SSe5Zn6(010) [Cm, No. 8] (12.1 Å film) was studied in PET-OMAD-S (machine-learned potential), where its E_surf equals 0.39 J/m^2. Within GGA-PBE, Al4CuPt(100) [I422, No. 97] (9.2 Å film) is found to have an E_surf of 1.29 J/m^2. ordered In0.5Al0.5P0.5Sb0.5(11-20) [P3m1, No. 156] (8.5 Å film) was studied in GGA-PBEsol, where its E_surf equals 0.54 J/m^2. Within RPBE, ordered W0.5Mo0.5Si2(100) [C2/m, No. 12] (3.9 Å film) (remark: doubtful: it includes the strain energy of another functional's geometry) is found to have an E_surf of 2.34 J/m^2. The (010) surface of AlTaO4 [Pbcn] (5.6 Å film) was studied in AM05 (remark: doubtful: it includes the strain energy of another functional's geometry), where its E_surf equals 1.02 J/m^2. Within GGA-PBE, ordered Ta0.25Nb0.75(110) [Fm-3m, No. 225] (4.6 Å film) (remark: doubtful: it includes the strain energy of another functional's geometry) is found to have an E_surf of 2.17 J/m^2. The (110) surface of B2 RuAl [Pm-3m] (8.4 Å film) was studied in r²SCAN (remark: doubtful: it includes the strain energy of another functional's geometry), where its E_surf equals 2.40 J/m^2. Within GGA-PBEsol, Ge2NiPd(100) [Pmn2_1, No. 31] (3.5 Å film) is found to have an E_surf of 1.29 J/m^2. BiHfZn(110) [P4/mmm, No. 123] (6.8 Å film) was studied in r²SCAN (remark: doubtful: it includes the strain energy of another functional's geometry), where its E_surf equals 0.59 J/m^2. ordered Ga0.5Al0.5P(11-20) [R3m, No. 160] (7.8 Å film) was studied in GGA-PBEsol (remark: doubtful: it includes the strain energy of another functional's geometry), where its E_surf equals 0.93 J/m^2. CN2NbTa2(010) [Amm2, No. 38] (13.8 Å film) was studied in GGA-PBEsol (remark: doubtful: it includes the strain energy of another functional's geometry), where its E_surf equals 3.55 J/m^2. PtTe(10-11) [R-3m, No. 166] (13.5 Å film) was studied in GGA-PBEsol, where its E_surf equals 0.91 J/m^2. BrPSbTl(11-20) [R3m, No. 160] (6.0 Å film) was studied in LDA (remark: doubtful: it includes the strain energy of another functional's geometry), where its E_surf equals 0.38 J/m^2. Within GGA-PBE, Al3Co(111) [Pm-3m, No. 221] (8.7 Å film) (remark: doubtful: it includes the strain energy of another functional's geometry) is found to have an E_surf of 0.78 J/m^2. Within GGA-PBEsol, the (11-20) surface of HgZnTe2 [R3m] (6.7 Å film) is found to have an E_surf of 0.25 J/m^2. Within vdW-DF, the (100) surface of Co2Pd [Immm] (3.9 Å film) (remark: doubtful: it includes the strain energy of another functional's geometry) is found to have an E_surf of 1.93 J/m^2.